{"formula": "single Rh adatom at an A-type step on Rh(111) with Sn in every other edge site", "xc": "transition-state theory on PBEsol", "remark": "the same calculation in r2SCAN+rVV10 missed its lab check on barriers; the added element's arrangement is assumed; the prefactor is assumed, and may be tenfold off; only a scale, as the barrier is under 3 kT", "exchange-mediated step-descent rate per path, 400 °C [s⁻¹]": 2.4e+11}
{"formula": "Ru monomer at an A step (square microfacet) on Ru(0001), with Ge at every third edge site", "xc": "transition-state theory on PBEsol", "remark": "the same calculation in r2SCAN+rVV10 missed its lab check on barriers; functionals disagree on its spin; the added element's arrangement is assumed; the prefactor is assumed, and may be tenfold off", "exchange-mediated step-descent rate per path, 25 °C [s⁻¹]": 500, "exchange-mediated step-descent rate per path, 100 °C [s⁻¹]": 47000, "exchange-mediated step-descent rate per path, 250 °C [s⁻¹]": 8.3e+06, "exchange-mediated step-descent rate per path, 400 °C [s⁻¹]": 1.5e+08}
{"formula": "single Co atom adsorbed at a close-packed step of Nb(110)", "xc": "transition-state theory on PBEsol", "remark": "the same calculation in r2SCAN+rVV10 missed its lab check on barriers; functionals disagree on its spin; the prefactor is assumed, and may be tenfold off", "exchange-mediated step-descent rate per path, 25 °C [s⁻¹]": 1.3e+07, "exchange-mediated step-descent rate per path, 100 °C [s⁻¹]": 1.4e+08, "exchange-mediated step-descent rate per path, 250 °C [s⁻¹]": 2.2e+09, "exchange-mediated step-descent rate per path, 400 °C [s⁻¹]": 1e+10}
{"formula": "single Ru atom adsorbed at a close-packed step of Pt(100)", "xc": "transition-state theory on r²SCAN+rVV10", "remark": "this method missed its lab check on barriers; the prefactor is assumed, and may be tenfold off", "exchange-mediated step-descent rate per path, 25 °C [s⁻¹]": 5.7, "exchange-mediated step-descent rate per path, 100 °C [s⁻¹]": 1300, "exchange-mediated step-descent rate per path, 250 °C [s⁻¹]": 650000, "exchange-mediated step-descent rate per path, 400 °C [s⁻¹]": 2e+07}